Calculated properties

Crystal & System & Functional & Remark & Internuclear distance r(Se–Se), attacked atom to leaving atom [Å] & Se–Cl_mol distance at the attacked Se [Å] & Distance between the Cl of the molecule and the transferred H [Å] & Se(leaving)–H(transferred) distance [Å] \\
\hline
As$_{2}$Se$_{3}$ in non-crystalline form & reaction Se-Se + HCl → Se-Cl + H-Se of one molecule with one Se-Se bond, at one 2.36 Å bond picked for a low transition state, with the attacked Se bonded to 1 Se and 1 As, and the leaving Se to 1 Se and 1 As at an angle of 99° to the bond, with the molecule beside it, before it reacts & r2SCAN+rVV10 & a learned potential made the glass & 2.37 & 3.67 & 1.35 & 4.07 \\
GeSe$_{2}$ in non-crystalline form & reaction Se-Se + HCl → Se-Cl + H-Se of one molecule with one Se-Se bond, at one 2.35 Å bond picked as typical, with the attacked Se bonded to 1 Se and 1 Ge, and the leaving Se to 1 Se and 1 Ge at an angle of 99° to the bond, in the product & r2SCAN+rVV10 & a learned potential made the glass & 3.87 & 2.20 & 4.28 & 1.56 \\